First-principles data

[HISS] In2GaPSb2 in I-4m2, (100) surface, 4.4 Å film: calculated lowest direct band-gap energy E_dir = 1.545 eV
[HSE12s] Cu6NbWTe8 in P-4m2, neutral Nb-on-Te antisite (next to 3 Cu and 1 Nb), 32-atom cell: density of states N(E) averaged over approximately EF ± 0.4 eV = 0.379 states/eV per atom